PBE+rVV10L predicts that orthorhombic NbScO₄ (space group Pmn2₁) (remark: doubtful: it includes the strain energy of another functional's geometry) has a ΔE_f of -2.9 eV/atom.